We ran GGA-PBEsol on the band of the rock of CH3 bonded to N (mixed with the rock of CH3 bonded to C; the lower in wavenumber of 2 such; 4 modes per cell) at the reacting site after the step O-H* + O-Hf(NEtMe)3* → (O)2Hf(NEtMe)2* + HNEtMe (earlier: Hf(NEtMe)4 binds at O-H and loses NEtMe as HNEtMe) on amorphous SiO2 with 4.1 OH per nm² (1.5 nm² cell) (remark: such values missed their lab check in r2SCAN+rVV10; one small patch, and a learned potential made the glass; the product may have lower forms) and found that its intensity-weighted band center in the harmonic approximation is 1069 cm-1.

We ran r²SCAN+rVV10 on the band of the Si-H stretch of SiH bonded to three Si (3 modes per cell) at the reacting site before the step SiH2Cl* → SiH* + HCl(g) (at two bonded surface atoms (Si-SiH2Cl and Si-H)) on Si(110) covered with hydrogen except at the reacting site (1.3 nm² per periodic cell) and found that its intensity-weighted band center in the harmonic approximation is 2152 cm-1, its 0→1 transition wavenumber (Morse oscillator estimate) is 2073 cm-1 and its harmonic wavenumber after deuteration (H → D) is 1547 cm-1.